First-principles data

elemental silicon (Si), manganese at a substitutional site (MnSi), charge -1, spin 2, about Cs symmetry, nucleus: Si with 4 Si at 2.33 to 2.36 Å, 3.94 Å from the atom with the most spin by hybrid DFT (HSE06) (remark: may be spin-contaminated) → integrated spin magnetization in the atom's Voronoi volume 0.010 electrons, site-projected net spin of s character (PAW sphere) 0.003 electrons, net p-electron spin within the atom's projector augmented-wave sphere 0.005 electrons, d contribution to the site's PAW-sphere spin magnetisation -0.001 electrons
disilicon dinitride oxide (Si2N2O) (Cmc21), zinc-for-silicon substitution (ZnSi), charge 0, spin 1, about C1 symmetry, nucleus: Si with 1 O at 1.62 Å and 3 N at 1.71 to 1.74 Å, 1.74 Å from the atom with the most spin, mean of 2 alike by r2SCAN on HSE06 geometries → integrated spin magnetization in the atom's Voronoi volume -0.002 electrons
hafnon (hafnium orthosilicate), nitrogen-vacancy pair (NO–VO), charge +2, spin 1/2, about Cs symmetry, nucleus: Si with 3 O at 1.63 Å and 1 N at 1.77 Å, 1.77 Å from the atom with the most spin by r2SCAN on HSE06 geometries → integrated spin magnetization in the atom's Voronoi volume 0.009 electrons
rutile TiO2 (P42/mnm), interstitial H, charge 0, spin 1/2, about C1 symmetry, nucleus: Ti with 6 O at 1.90 to 2.01 Å, 3.56 Å from the atom with the most spin by PBEsol on HSE06 geometries → integrated spin magnetization in the atom's Voronoi volume 0.029 electrons
4H-carborundum, iron interstitial defect (Fe_i), 4H polytype, charge 0, spin 1, about C3v symmetry, nucleus: Si with 4 C at 1.85 to 2.05 Å and 1 Fe at 2.21 Å, 2.21 Å from the atom with the most spin, mean of 3 alike by PBEsol on HSE06 geometries → integrated spin magnetization in the atom's Voronoi volume 0.022 electrons
alpha-quartz silicon dioxide, arsenic-nitrogen pair (AsSi–NO), charge -1, spin 1/2, about C1 symmetry, nucleus: Si with 4 O at 1.60 to 1.63 Å, 3.08 Å from the atom with the most spin by PBEsol on HSE06 geometries (remark: this charge is never the stable one) → integrated spin magnetization in the atom's Voronoi volume 0.004 electrons
monoclinic HfO2 (P21/c), In on Hf's site, charge +1, spin 1, about C1 symmetry, nucleus: Hf with 7 O at 2.04 to 2.20 Å, 2.14 Å from the atom with the most spin by hybrid DFT (HSE06) (remark: a lower, rearranged state exists) → integrated spin magnetization in the atom's Voronoi volume -0.016 electrons, site-projected net spin of s character (PAW sphere) -0.001 electrons, net p-electron spin within the atom's projector augmented-wave sphere -0.001 electrons, d contribution to the site's PAW-sphere spin magnetisation -0.016 electrons
beta-trisilicon tetranitride (P63/m), carbon-carbon pair (CN–CSi), charge 0, spin 1/2, on the N site with 3 Si at a mean 1.73 Å, about Cs symmetry, nucleus: Si with 3 N at 1.73 to 1.75 Å and 1 C at 1.86 Å, 1.86 Å from the atom with the most spin by PBEsol on HSE06 geometries → integrated spin magnetization in the atom's Voronoi volume 0.019 electrons
cubic indium sesquioxide, titanium-vacancy pair (TiIn–VIn), charge -1, spin 1/2, on the In site with 6 O at a mean 2.18 Å and the In site with 6 O at a mean 2.19 Å, about C1 symmetry, nucleus: Ti with 6 O at 1.82 to 2.22 Å, part of the defect, 5.28 Å from the atom with the most spin by hybrid DFT (HSE06) (remark: this charge is never the stable one) → integrated spin magnetization in the atom's Voronoi volume 0.000 electrons
cubic diamond (carbon), oxygen-vacancy complex (OC–VC), charge 0, spin 1, about C3v symmetry, nucleus: C with 4 C at 1.50 to 1.56 Å, 1.5 Å from the atom with the most spin, mean of 6 alike by r2SCAN on HSE06 geometries → integrated spin magnetization in the atom's Voronoi volume 0.002 electrons